## KMnCl3·2H2O (P-1, triclinic)
r²SCAN+U results
hole mass (at 5° from [1−10]): 4.2 m_e
hole mass (at 15° from [111]): 23 m_e
hole mass (at 6° from [01−1]): 46 m_e

## KNaHg2Br6 (potassium sodium mercury bromide) (R-3, rhombohedral)
r²SCAN+rVV10 results
hole mass (in the ab plane): 1.7 m_e
hole mass (along c): 10 m_e

## C6H10Cl6N4Sn (P21/c)
r²SCAN+rVV10 results
hole mass (along b): 2.7 m_e
hole mass (at 6° from c): 3.5 m_e
hole mass (at 6° from the normal to the bc plane): 13 m_e

## Rb3Hg2Br5Cl2 (I4/mmm, tetragonal)
r²SCAN+rVV10 results
hole mass (in the ab plane): 0.44 m_e

## Li3BiMg2O6 (C2/m)
r2SCAN meta-GGA results
hole mass (at 8° from the normal to the ab plane): 1.3 m_e
hole mass (at 8° from a): 3.7 m_e
hole mass (along b): 5.5 m_e

## Fr2CuF6 (I4/mmm)
r2SCAN meta-GGA results
hole mass (in the ab plane): 28 m_e

## C3H5KN4O3S (P21/c)
r²SCAN+rVV10 results
hole mass (along b): 9.4 m_e
hole mass (along c): 12 m_e

## CsRb3I4 (cesium rubidium iodide) (Cmmm, orthorhombic)
r²SCAN+rVV10 results
hole mass (along c): 2.3 m_e
hole mass (along a): 2.4 m_e
hole mass (along b): 2.8 m_e

## Ca3AlAs3 (calcium aluminum arsenide) (Cmce, orthorhombic)
r²SCAN+rVV10 results
hole mass (along c): 0.88 m_e
hole mass (along a): 1.3 m_e
hole mass (along b): 1.4 m_e

## stannite Cu2BeSnS4
r2SCAN meta-GGA results
hole mass (in the ab plane): 0.72 m_e
hole mass (along c): 0.82 m_e

## AcInTe2 (actinium indium telluride) (R-3m, rhombohedral)
r²SCAN+rVV10 results
hole mass (in the ab plane): 0.24 m_e
hole mass (along c): 0.21 m_e

## RuSbO4 (I4_1md, tetragonal)
r2SCAN meta-GGA results
hole mass (in the ab plane): 2.5 m_e
hole mass (along c): 3.7 m_e

## InSnMoO6 (indium tin molybdenum oxide) (P4_2nm, tetragonal)
r²SCAN+U results
hole mass (in the ab plane): 2.4 m_e
hole mass (along c): 2.9 m_e

## C24H32CoN10O10 (P-1, triclinic)
r²SCAN+rVV10 results
hole mass (at 2° from a): 47 m_e

## Rb2Sr2TeO6 (C2/m, monoclinic)
r2SCAN meta-GGA results
hole mass (along b): 3.3 m_e
hole mass (at 7° from a): 5.2 m_e
hole mass (at 7° from the normal to the ab plane): 13 m_e

## Cs2PoO3 (P-3, trigonal)
r²SCAN+rVV10 results
hole mass (in the ab plane): 4.8 m_e
hole mass (along c): 2.3 m_e

## C16H14BrNO2 (P2_1, monoclinic)
r²SCAN+rVV10 results
hole mass (along b): 27 m_e
hole mass (at 2° from a): 32 m_e

## Ba3O(CO4) (I4/mcm, tetragonal)
r2SCAN meta-GGA results
hole mass (in the ab plane): 2.0 m_e
hole mass (along c): 0.92 m_e

## Be3AlH9 (beryllium aluminum hydride) (Cc, monoclinic)
r2SCAN meta-GGA results
hole mass (at 17° from the normal to the bc plane): 1.4 m_e
hole mass (along b): 2.3 m_e
hole mass (at 17° from c): 3.3 m_e

## BaBi4Ti4O15 (I4/mmm)
r2SCAN meta-GGA results
hole mass (in the ab plane): 1.1 m_e

## LaTiSe3 (Pnma)
r2SCAN meta-GGA results
hole mass (along b): 1.2 m_e
hole mass (along a): 14 m_e
hole mass (along c): 41 m_e

## AgFe(SeO3)2 (Pna21)
r²SCAN+U results
hole mass (along b): 2.9 m_e
hole mass (along a): 4.2 m_e
hole mass (along c): 5.7 m_e

## CsNbWO6 (cesium niobium tungsten oxide) (Imma, orthorhombic)
r2SCAN meta-GGA results
hole mass (along b): 1.4 m_e
hole mass (along c): 2.6 m_e
hole mass (along a): 4.8 m_e

## NaTlCo2Cl8 (P-1)
r²SCAN+U+rVV10 results
hole mass (at 10° from [101]): 3.1 m_e
hole mass (at 3° from [11−1]): 4.2 m_e
hole mass (at 16° from [1−10]): 15 m_e